Calculated properties

| Crystal | Symmetry | System | Functional | Remark | Result |
|---|---|---|---|---|---|
| a-TiO2 (4.1 OH/nm²) | - | MoO2Cl2 adsorbed on a full inhibitor layer of 3-hexyne (bound by hexyne + H* → C6H11*; 2.7 per nm²), cell footprint 1.46 nm² | transition-state theory on optB88-vdW//r2SCAN+rVV10 | not checked against measurements; one patch of a glass that a learned potential made; with estimated vibrations | Arrhenius activation energy for molecular desorption (400 °C) 0.67 eV; decadic logarithm of the molecular desorption rate constant in s⁻¹ at 250 °C 10.8; decadic logarithm of the molecular desorption rate constant in s⁻¹ at 400 °C 12.3; decadic logarithm of the molecular desorption rate constant in s⁻¹ at 550 °C 13.2 |
| B-for-Ta substitution in amorphous Ta50Si20N30 | - | unweighted average over sites | r2SCAN meta-GGA | not checked against measurements; a learned potential made the glass; sites were chosen for an easy hop of the host's atom | Em into a neighbouring V_Ta 1.24 eV |
| bixbyite indium oxide | Ia-3, #206 | indium vacancy, lowest-energy structure taken separately for each charge | r2SCAN meta-GGA | not checked against measurements | relaxation volume ΔV_rel of the 0 charge state 2.0 Å^3 |
| clean (010)-oriented NiSi surface (Pnma convention, b shorter than a and c) | - | Si atom (in SiH3; bonded to 3 H, and to 2 Ni and Si of the surface) of reacted SiH4 (split into SiH3 (on Ni and Si) and H (on Si)), coverage 0.89 × 10¹⁴ cm⁻² | RPBE ΔSCF on r2SCAN+rVV10 geometries | not checked against measurements; the thin slab distorts; the surface is metastable, as it has a lower form; other products may be lower | EB(Si 2p3/2) + Φ(adsorbate-free surface) − EB(Si 2p3/2 of Si bonded to 4 H in gas-phase SiH4) -2.42 eV |
| gas-phase dissociative electron attachment e⁻ + IrCp(C4H6) → Ir(C4H6)⁻ + Cp | - | ligand: butadiene | r2SCAN-D4//ωB97X-D3(BJ) | not checked against measurements | thermodynamic energy threshold E_thr at 0 K 4.15 eV |
| cubic rhodium | Fm-3m, #225 | Ru substituting for Rh at the unstable stacking fault for 1/6[11-2] slip on (111) | RPBE on r2SCAN geometries | not checked against measurements | E_seg at the site nearest the fault plane, negative for binding 0.063 eV; minimum segregation energy among sites near the fault, negative if attractive -0.036 eV |
| zinc-blende ZnSe | - | copper on the zinc site, μi = μi(pure element) for every species | rev-vdW-DF2 with HSE06 band edges | not checked against measurements | energy of defect formation with the Fermi level at the gap centre 1.33 eV; equilibrium charge state for a mid-gap Fermi level -1 e |
| post-reaction complex of the abstraction RhCl3 + SiCl3 → RhCl2 + SiCl4 in the gas phase | - | multiplicity = 2 | ωB97X-D3(BJ) | a ground state's spin is unsure | ΔS(298 K, 1 bar) relative to separated reactants -176.9 J/(mol K) |